DFT results

tetragonal Ca2PbSnF8 (space group P4mm, #99); PET-MAD-S 1.6+D3(BJ) (machine-learned potential); lowest optical phonon at the zone centre (negative if imaginary): -82.31 cm⁻¹
antifluorite Li2Te (space group Fm-3m), -4.5% uniaxial strain along [001]; DFT-PBEsol; lowest optical phonon at the zone centre (negative if imaginary): 262.3 cm⁻¹; mean electronic relative permittivity: 5.162; long-wavelength refractive index (mean over directions): 2.272; birefringence (extraordinary less ordinary index): -0.026
trigonal GeSi3 (space group P3m1, #156); PET-OMat-S (machine-learned potential); lowest optical phonon at the zone centre (negative if imaginary): 92.24 cm⁻¹
CsAlH4 (space group Pnma); PET-MAD-S 1.6 (machine-learned potential); lowest optical phonon at the zone centre (negative if imaginary): 30.85 cm⁻¹